{"formula": "WS2 containing 10^20.45 Nb atoms/cm³, grown at 1100 °C and anion richness 0.8 (0 = anion-poor, 1 = anion-rich)", "xc": "VASP (PBEsol with hybrid band edges)", "log₁₀ of the free-hole density n_h in cm⁻³": 20.45, "solute supersaturation Δμ [eV]": -0.0369}
{"formula": "SnO containing 10^17 Li atoms/cm³, grown at 400 °C and anion richness 1 (0 = anion-poor, 1 = anion-rich)", "xc": "VASP (PBEsol)", "log₁₀ of the free-hole density n_h in cm⁻³": 19.35, "acceptor ionization energy E_A [eV]": 0.0606, "solute supersaturation Δμ [eV]": -0.278}